Simulation summary

## cobalt metal (Co) (P63/mmc), brittle cleavage along a (0001) sheet of Zr solutes occupying Co lattice sites, 4.78 Zr atoms/nm² (1 per 4 primitive surface cells), charge-neutral supercell, cleaved between atomic layers 1.98 Å apart
RPBE on rescaled PBEsol geometries results
remark: not checked against measurements
W_sep(with Zr) − W_sep(pure) per Zr atom for rigid cleavage: -0.32 eV
critical cleavage stress σc for rigid separation, estimated at the PBEsol peak-stress opening: 25.9 GPa
relative change in cohesive strength vs. the pure crystal (estimated at the separation where the PBEsol traction peaks): -10.3 %